Calculated properties

formula	case	theory	remark	lower limit on the imaginary-mode wavenumber at the TS [cm-1]	zero-point correction to the activation energy measured from the separated reactants [eV]
amorphous SiO2 with 4.1×10¹⁴ OH/cm²	reaction O-H* + Si(NCO)4 → O-Si(NCO)3* + HNCO, 1.45 nm² surface unit cell	r²SCAN+rVV10	one patch of a glass that a learned potential made; the slab has a lower form	421	-0.09